DFT results

When W3VSi2C6 (No. 156) is calculated with WC, the DOS near E_F (about ±0.4 eV) is 0.506 states/eV per atom. We ran HSE06+D3(BJ) on the titanium niobium selenide TiNbSe4 (No. 10) and found that its DOS near E_F (about ±0.4 eV) is 0.366 states/eV per atom. When ZrTiW4Mo6 (C2/m) is calculated with optPBE-vdW, the DOS near E_F (about ±0.4 eV) is 0.659 states/eV per atom. When AgGeSiAs2P (No. 1) is calculated with DFT-PBEsol, the DOS near E_F (about ±0.4 eV) is 0.192 states/eV per atom, the highest Gamma-point phonon wavenumber of the calculated cell is 392.6 cm^-1 and the formation energy referenced to the Cm phases of AgGeSiP3 and AgGeSiAs3 is 8.224 meV per atom. When intermetallic Pt9Al2Ga (No. 164) is calculated with HSE12s, the DOS near E_F (about ±0.4 eV) is 0.486 states/eV per atom and the highest Gamma-point phonon wavenumber of the calculated cell is 233.3 cm^-1. When the niobium telluride Nb2Te (No. 129) is calculated with optB88-vdW, the DOS near E_F (about ±0.4 eV) is 0.680 states/eV per atom. When Sn3Ge2CPb2 (No. 160) is calculated with rev-vdW-DF2, the DOS near E_F (about ±0.4 eV) is 0.278 states/eV per atom. We ran DFT-PBEsol on Fe2As2O7 (No. 12) and found that its DOS near E_F (about ±0.4 eV) is 0.489 states/eV per atom, its degree of spin polarisation around E_F is -96.53 %, its G_VRH is 34.72 GPa, its E_VRH is 95.85 GPa, its max. atomic spin moment m_s is 3.529 μB and its Poisson's ratio ν_H in the Hill approximation is 0.380. We ran AM05 on SnPb5C2 (I-4) and found that its DOS near E_F (about ±0.4 eV) is 0.299 states/eV per atom. We ran DFT-HSE06 on In2Ga4AsP3Bi2 (C2) and found that its DOS near E_F (about ±0.4 eV) is 0.046 states/eV per atom. We ran DFT-PBEsol on Nb2Co3NiSi4 (C222) and found that its DOS near E_F (about ±0.4 eV) is 0.625 states/eV per atom, its degree of spin polarisation around E_F is 1.21 %, its G_VRH is 104.1 GPa, its E_VRH is 269.5 GPa, its highest Gamma-point phonon wavenumber of the calculated cell is 550.9 cm^-1 and its max. atomic spin moment m_s is 0.120 μB. When intermetallic CoFe (No. 166) is calculated with DFT-PBEsol, the DOS near E_F (about ±0.4 eV) is 0.869 states/eV per atom, the degree of spin polarisation around E_F is -64.89 %, the highest Gamma-point phonon wavenumber of the calculated cell is 273.9 cm^-1 and the max. atomic spin moment m_s is 2.742 μB. When Fe0.5Co0.5 (alloy) is measured, the ordered moment is 2.9 μB (for Fe, neutron diffraction). We ran DFT-r2SCAN on ordered Mg0.5Cd1.5Pd3Si (No. 160) and found that its DOS near E_F (about ±0.4 eV) is 0.264 states/eV per atom and its highest Gamma-point phonon wavenumber of the calculated cell is 413.8 cm^-1. When Mo6AlSn (Pm-3) is calculated with DFT-r2SCAN, the DOS near E_F (about ±0.4 eV) is 0.488 states/eV per atom, the G_VRH is 122.2 GPa, the E_VRH is 312.1 GPa, the highest Gamma-point phonon wavenumber of the calculated cell is 329.6 cm^-1, the formation energy referenced to the Pm-3n phases of Mo3Sn and Mo3Al is 4.453 meV per atom and the Poisson's ratio ν_H in the Hill approximation is 0.278. We ran BLYP on the hafnium molybdenum vanadium carbide Hf2Mo3VC6 (No. 156) (on the lattice of Hf2Ta3VC6) and found that its DOS near E_F (about ±0.4 eV) is 0.495 states/eV per atom. We ran DFT-r2SCAN on intermetallic V6Mo3Al2Zn (No. 71) and found that its DOS near E_F (about ±0.4 eV) is 0.981 states/eV per atom.